First-principles data

a free-standing ZrO₂ slab (parent phase: non-polar orthorhombic Pbcn, orientation: (111), cation layers: 5) (indices w.r.t. 5.0×5.6×5.2 Å cell, O swapped for 2 F on both sides, 2× per side per 48 Å²) was studied in PBEsol on r²SCAN+rVV10 geometries (remark: not checked against measurements), where its parent bulk phase energy with the monoclinic (P21/c) bulk set to zero equals 159.5 meV per cation.
Within r²SCAN on r²SCAN+rVV10 geometries, a free-standing (011) slab of polar orthorhombic (Pca21) HfO₂ with 8 cation layers (polar axis [001], clean surfaces, cell relaxed in plane, unrelaxed areas, surfaces named by the polarization before relaxation) (remark: not checked against measurements) is found to have a parent bulk phase energy with the monoclinic (P21/c) bulk set to zero of 61.7 meV per cation.